First-principles data

Q: What does DD-PBE0 on HSE06 geometries give for C_O–Ga_Zr in monoclinic zirconium(IV) oxide (P2_1/c) (charge +2, spin 1/2, on the O site with 3 Zr at a mean 2.09 Å, about C1 symmetry, nucleus: Zr with 6 O at 2.02 to 2.28 Å and 1 C at 2.68 Å, 2.68 Å from the atom with the most spin) (remark: the isotropic part is numerically unsure by about 3 MHz; the isotropic part lacks core polarization)?
A: The isotropic ⁹¹Zr HFCC is 0.62 MHz.